DFT results

At the DFT-r2SCAN level, Ru replacing Sc at the coincidence heterointerface of Al<sub>3</sub>Sc(111) and the Ti-terminated (111) face of TiN (interfacial solute density of one atom per 0.87 nm², 1:4 surface cells in coincidence at 0°, TiN side strained by -3.4% and -3.4%) (remark: not checked against measurements; an idealized interface, with no sites tried inside the TiN; the conductor would break within itself first) shows a free-surface segregation energy from a substitutional site in bulk Al<sub>3</sub>Sc (negative if bound), solute on the Al<sub>3</sub>Sc fracture surface of -1.27 eV.